{"compound": "AsGaInSb", "space_group": "P3m1, #156", "method": "PBE+D3", "density of states within about 0.2 eV of the Fermi level [states/eV per atom]": 0.114}
{"compound": "Ag2As2Sr", "space_group": "P4/nmm, #129", "system": "(1 0 0) slab, 6.6 Å thick", "method": "revPBE+D3(BJ)", "density of states within about 0.2 eV of the Fermi level [states/eV per atom]": 0.418}